amorphous In-Ga-Zn oxide (In:Ga:Zn = 4:2:3), In atom (bonded to 5 O and 1 H; to 6 O without the defect; 2.26 Å from the defect) at an O vacancy holding one H (charge +1; as H on metal; the missing O was bonded to 3 In and 1 Zn; nearest metals In at 2.1 Å, In at 2.3 Å, Zn at 2.3 Å, In at 2.4 Å and Zn at 3.2 Å)
functional: LAK on r2SCAN geometries
remark: such values missed their lab check, which had only other elements; a learned potential made the glass
¹¹⁵In C_Q: 289 MHz

otherwise clean Si(001)-2×1, strained by −3.0% in its plane, reaction SiH2Cl* → SiH2* + Cl* (decomposition of an adsorbed fragment; the group's Cl moves to a surface Si atom that is three or more bonds from its site, and its Si atom bonds to a surface Si atom that is two bonds from its site) at the two atoms of one dimer (Si-SiH2Cl and Si-Cl), 2.22 nm² cell
functional: RPBE//r2SCAN+rVV10
remark: not checked against measurements; a state with two lone dangling bonds may have a lower, spin-polarized form
net energy change on reaction, ΔE: -0.19 eV

trimethylaluminium on clean RuAl(110), intact molecule, surface coverage 1.00 nm^-2
functional: vdW-DF2
remark: the same calculation in r2SCAN+rVV10 missed its lab check; counts from the monomer, though the vapour can be largely dimers
adsorption energy, defined as E(adsorbate/surface) − E(surface) − E(free adsorbate): -0.81 eV

TiN (titanium nitride) [Fm-3m], unsupported (110) film with a thickness of 2.99 nm, made, thickness 20 ML, temperature 300 K, current direction [1-10], resolved by atomic-sphere weights
functional: DFT-r2SCAN
fraction of the ballistic conductance carried by layer 7 from the top (Ti/N): 5.2 %
fraction of the ballistic conductance carried by layer 8 from the top (Ti/N): 5.0 %
fraction of the ballistic conductance carried by layer 9 from the top (Ti/N): 4.8 %
fraction of the ballistic conductance carried by layer 10 from the top (Ti/N): 5.2 %

aqueous cleavage of the Ge-N bond of Ge(OH)3-NHGeH3 (a cluster model of germanium oxynitride) by HF, associative attack at 1 molar etchant, with 3 more water molecules included explicitly
functional: PBE0-D3(BJ)/SMD//B3LYP-D4
remark: this method missed its lab check
activation free energy at 25 °C (largest rise from the reactants or any earlier minimum): 38.2 kJ/mol
log10 of the per-bond transition state theory rate in s⁻¹ at 25 °C in 1 M etchant: 6.1

gaseous AuS, name: gold monosulfide
functional: CCSD(T)//ωB97X-D3(BJ)
remark: not checked against measurements
vertical ionisation energy (VIE): 8.97 eV
adiabatic ionization energy: 8.96 eV
vertical electron affinity (VEA): 2.45 eV
electron affinity (adiabatic): 2.45 eV
vertical detachment energy (VDE) of the anion: 2.46 eV

bare W(110) surface, ordered monolayer of the carboxylic acid C13H10O2 (R-COOH → RCOO* + ½ H2, R = biphenyl-4-yl)
functional: optB88-vdW on rev-vdW-DF2 geometries
remark: not checked against measurements; a small difference, which magnifies errors
energy change per molecule added on taking the packing density from 4.04 to 4.72 per nm² (negative if energy is released): -3.6 eV

a-InGaZnO4 at a low density of 4.75 g/cm³, O atom (bonded to 1 In and 2 Ga at 1.86 to 2.23 Å), no defects, quench #3
functional: DFT-r2SCAN
remark: such values missed their lab check; a learned potential made the glass
electric quadrupole coupling constant C_Q of the O-17 nucleus: 5.74 MHz
η (EFG): 0.21

surface reaction WCl5(ad) → WCl4(ad) + Cl(ad) on the Si termination of tetragonal WSi2(112) in the presence of preadsorbed Si (14.5 atoms per nm²), surface cell area 1.24 nm²
functional: RPBE//rev-vdW-DF2
remark: this method puts whole depositions too far uphill; the surface itself rearranges; an adsorbed state may be short-lived; the search may have missed a lower arrangement of the layer
Δ_rE for separately adsorbed species: -1.15 eV

amorphous SiO2 with 4.1 OH/nm², band of the antisymmetric C-H stretch of CH3 bonded to N (mixed with the symmetric C-H stretch of CH3 bonded to C; 7 modes per cell) at the reacting site after the step O-H* + Hf(NEtMe)4 → O-Hf(NEtMe)3* + HNEtMe, cell area 1.5 nm²
functional: rev-vdW-DF2
remark: one small patch, and a learned potential made the glass; the product may have lower forms
average length of the stretching bonds: 1.106 Å

monoclinic zirconium dioxide, O-site Se (Se_O), lowest formation energy configuration for each q
functional: DFT-r2SCAN
remark: not checked against measurements
trap level E_t − E_v (+2/0): 1.57 eV
linear pressure coefficient of ε(+2/0) − E_VBM: -27 meV/GPa
pressure coefficient of the (+2/0) transition level relative to the conduction band, as depth below the CBM: 28 meV/GPa

Al-N scission by HOAc (aqueous, AlN modeled as the cluster Al(OH)2(H2O)-NHAl(OH)2(H2O)), 3 added explicit waters, c(etchant) = 1 mol/L, via initial addition of the new group to the metal
functional: ωB97M-V/C-PCM//B3LYP-D4
remark: this method missed its lab check; includes the metal's uptake of water; the metal may hold too few waters; forms with a further bridge, which can be much lower, were left out
relative Gibbs energy of the pre-reactive complex (25 °C, separated reactants as zero): -3.4 kJ/mol
Gibbs energy of activation Δ‡G for TS1 measured from the isolated reactants (formation of the Al-O bond, 25 °C): 16.7 kJ/mol
Gibbs free energy of the intermediate (bond intact, new non-water ligand on the metal) relative to the separated reactants at 25 °C: -25.5 kJ/mol
G_rel of transition state 2 (H transfer and Al–N bond rupture, 25 °C, zero at the isolated reactants): 22.6 kJ/mol
Gibbs free energy change from the separated reactants to the product complex at 25 °C: -46.8 kJ/mol

the reaction AlH(CH3)2* + TiCl4* → AlH(CH3)2Cl* + TiCl3* on Al-terminated γ-TiAl(110)
functional: rev-vdW-DF2
remark: this method puts whole depositions too far uphill; a bond is so stretched that an adsorbate may be little more than its pieces
Δ_rE for separately adsorbed species: 0.35 eV

gas-phase dissociation Si(OH)3(OEt) → Si(OH)2(OEt) + OH
functional: r2SCAN-D4//ωB97X-D3(BJ)
remark: not checked against measurements
bond strength (BDE, 0 K): 5.61 eV

Al(110) surface carrying 2.2 adsorbed hydrogen atoms per nm², with no termination before adsorption, 0.90 nm² surface cell
functional: r2SCAN+rVV10
mean QTAIM (Bader) atomic charge of added H bonded to 1 Al: -0.70 e
average H–Al distance for added H with 1 bonded Al neighbours: 1.593 Å

Re grown pseudomorphically on Ta(100)
functional: r2SCAN+rVV10
lattice mismatch strain of the film against bcc (100) at the same volume per atom (positive if the film is stretched): 7.0 %

gaseous Mo(OH)4⁻, quartet, anion of: tetrahydroxomolybdenum
functional: ωB97X-D3(BJ)
remark: a ground state's spin is unsure
zero-point energy correction: 1.423 eV

Si0.5Ge0.5(100)-(2×1), with one H on each dimer atom, etch step (*Si)Si(OH)3 + H2O(g) + H2O(g) → *SiH + H2O(g) + Si(OH)4(g) (H2O breaking the last Si-Si back bond, with a second H2O as the proton's relay; once the site has reacted with 2 H2O), at the Si that starts bonded to O at 1.63, O at 1.64, O at 1.65 and Si at 2.36 Å, whose 2.36 Å bond breaks, 1.22 nm² cell
functional: transition-state theory on rev-vdW-DF2//r2SCAN+rVV10
remark: r2SCAN+rVV10 missed its lab check on barriers; one random arrangement of the alloy
log₁₀ of the surface reaction rate constant k (s⁻¹) from the adsorbed state at 25 °C: -4.0
log₁₀ of the surface reaction rate constant k (s⁻¹) from the adsorbed state at 250 °C: 3.0
log₁₀ of the surface reaction rate constant k (s⁻¹) from the adsorbed state at 600 °C: 6.7

the reaction Al(CH3CH(CH2)CH3)(iPr-amd)* → Al(iPr-amd)* + CH3CH(CH2)CH3* on Al-terminated θ-CuAl2(001), iPr-amd: N,N'-diisopropylacetamidinate
functional: harmonic transition-state theory on rev-vdW-DF2
remark: this method missed its lab check on barriers; the saddle has no imaginary mode on a rigid slab
log₁₀ of the forward rate constant k_f (s⁻¹) at 200 °C: 4.8
log₁₀ of the forward rate constant k_f (s⁻¹) at 300 °C: 6.2
log₁₀ of the forward rate constant k_f (s⁻¹) at 400 °C: 7.2
lg(k_rev/s⁻¹) at 300 °C, site-normalised, unit coverages: 8.1

monoclinic HfO2 [P21/c], N on O's site next to Sr on Hf's site, charge +2, at a 3-fold site of O, C1 symmetry, local vibrational mode: the highest of 2, mainly a stretch of O-N
functional: DFT-r2SCAN
remark: its lab check passed, but had no case like this
harmonic vibrational frequency: 1118 cm-1
harmonic vibrational frequency (96-site supercell, single k-point): 1134 cm-1
harmonic vibrational frequency with the defect's ¹⁴N replaced by ¹⁵N: 1095 cm-1
harmonic wavenumber after ¹⁶O → ¹⁸O isotopic substitution of one oxygen atom 1.34 Å from the defect's nitrogen: 1098 cm-1

the reaction CH3CO* → CH2CO* + H* on Ir(111) precovered with 15.5 Zn per nm², 1.03 nm² cell
functional: optB88-vdW//rev-vdW-DF2
remark: the same calculation in rev-vdW-DF2 missed its lab check on clean surfaces' barriers
activation energy (E_a) relative to the adsorbed reactant state: 1.64 eV
activation barrier for the back reaction starting from separately adsorbed products: 0.49 eV
E_TS(covered) − E_TS(clean), both relative to the gas phase: 2.01 eV

loss of one N(CH3)2 ligand from Al(N(CH3)2)2(acac)* to form Al(N(CH3)2)(acac)* and N(CH3)2* on the Al/Co termination of CoAl(110), acac: acetylacetonate
functional: rev-vdW-DF2
remark: this method missed its lab check; the program warned about an electronic state
activation energy (E_a) relative to the adsorbed reactant state: 0.95 eV
transition-state energy relative to the gas-phase reactant: -1.64 eV

aqueous-phase H2O2 oxidation of the SiH2(SiH3)-SiH3 cluster model of Si at its Si-Si bond, extra explicit H2O: 3, etchant: 1 mol/L, reaction type: multistep oxidation
functional: DLPNO-CCSD(T)/CBS//B3LYP-D4 plus ωB97M-V/SMD solvation
remark: this method missed its lab check
activation free energy at 25 °C (largest rise from the reactants or any earlier minimum): 140.4 kJ/mol
log10 of the per-bond transition state theory rate in s⁻¹ at 25 °C in 1 M etchant: -11.8

gaseous PGMEA⁻, doublet, in loosely held pieces, anion of: 1-methoxy-2-propyl acetate
functional: ωB97X-D3(BJ)
remark: the ion is at best metastable
shortest d(C–H): 1.098 Å
shortest d(C–O): 1.258 Å
shortest C-C distance: 1.491 Å